Calculations on Cs2RbTiBr6 in Pmmn with r2SCAN+U+rVV10 shifted to the HSE06 gap yield a refractive index at 589 nm for light polarized along a of 1.80, a n_b(589 nm) of 1.77 and a refractive index n_c at 589 nm of 1.78.
Calculations on ZnNiFe₄O₈ in R3m with r2SCAN+U shifted to the HSE06 gap yield a refractive index perpendicular to the c axis at 589 nm of 2.31 and a refractive index n_c at 589 nm of 2.24.